Calculated properties

* hexagonal Zr3RhCu2Al3 in P-62m, hexagonal: MACE-MPA-0 (machine-learned potential) bulk modulus K 113 GPa
* cubic IrRhZnAl in P-43m, cubic: DFT-r2SCAN bulk modulus K 224 GPa
* rhombohedral Be3ZnTeS3 in R3m, rhombohedral: DFT-PBEsol bulk modulus K 80 GPa
* hexagonal Hf6FeAs2 in P-62m, hexagonal: DFT-r2SCAN bulk modulus K 145 GPa
* tetragonal NbW5Mo4 in P4/mmm, tetragonal: MACE-MPA-0 (machine-learned potential) bulk modulus K 333 GPa
* rhombohedral Zr4SeS7 in R3m, rhombohedral: GFN1-xTB (tight binding) bulk modulus K 26 GPa
* hexagonal HfAuAl in P-62m, hexagonal: DFT-PBEsol bulk modulus K 152 GPa
* monoclinic Sn3AsTe2 in C2/m, monoclinic: DFT-PBEsol bulk modulus K 53 GPa
* Sr2La3ScSn2O12 in R3: MACE-MPA-0 (machine-learned potential) bulk modulus K 113 GPa
* LiMgCl2Br in P21/m: DFT-PBEsol bulk modulus K 20 GPa
* tetragonal Y8CuAu5Zn2 in I4/mmm, tetragonal: DFT-PBEsol bulk modulus K 85 GPa
* trigonal CoCu3Sn6 in P3m1, trigonal: MACE-MPA-0 (machine-learned potential) bulk modulus K 70 GPa
* monoclinic Pt3Au2Cu4 in C2/m, monoclinic: DFT-PBEsol bulk modulus K 207 GPa
* SrCa8Mg4 in I4/mmm: PET-OMAD-S (machine-learned potential) bulk modulus K 20 GPa
* monoclinic Cs2CdAsH in P21/m, monoclinic: PET-OMat-S (machine-learned potential) bulk modulus K 13 GPa
* monoclinic Sc5AsSe5 in C2/m, monoclinic: MACE-MPA-0 (machine-learned potential) bulk modulus K 62 GPa
* tetragonal AgAu3In8 in P422, tetragonal: DFT-HSE06 bulk modulus K 66 GPa
* Au7In3 in P-3c1: PET-MAD-S 1.6 (machine-learned potential) bulk modulus K 88 GPa
* tetragonal TiTa2Ru5Al2 in P4/mmm, tetragonal: DFT-PBEsol bulk modulus K 239 GPa
* tetragonal SrPdAgSi2 in I-4m2, tetragonal: DFT-PBEsol bulk modulus K 98 GPa
* tetragonal TaNb3Ru4 in P4/mmm, tetragonal: DFT-PBEsol bulk modulus K 250 GPa
* trigonal AlAsSiS in P3m1, trigonal: rVV10 bulk modulus K 35 GPa
* rhombohedral CdZn4S2Se3 in R3m, rhombohedral: PET-OMat-S (machine-learned potential) bulk modulus K 57 GPa
* tetragonal TiV5Pt2 in P-4m2, tetragonal: MACE-MPA-0 (machine-learned potential) bulk modulus K 181 GPa
* monoclinic Ag2In2Te3Se in C2, monoclinic: DFT-PBEsol bulk modulus K 46 GPa
* tetragonal MnCoPd2Ni8 in I4mm, tetragonal: DFT-r2SCAN bulk modulus K 196 GPa
* monoclinic CdHgZn2Se4 in Pm, monoclinic: Stillinger-Weber (force field) bulk modulus K 60 GPa
* monoclinic Zr2IrP in P21/m, monoclinic: DFT-PBEsol bulk modulus K 175 GPa
* monoclinic Ga3PAsSb in Cm, monoclinic: PET-MAD-S 1.6 (machine-learned potential) bulk modulus K 62 GPa
* Nb8Ni3Pt in I4mm: MACE-MPA-0 (machine-learned potential) bulk modulus K 194 GPa
* monoclinic GdBiO3 in Cm, monoclinic: DFT-r2SCAN bulk modulus K 61 GPa
* tetragonal Pt4NiAg in P4/mmm, tetragonal: EAM (force field) bulk modulus K 196 GPa